Calculated properties

Within LDA, the indium gallium aluminum antimonide InGa₃Al₂Sb₆ [Pmm2] is found to have a volume of 28.8 Å³ per atom.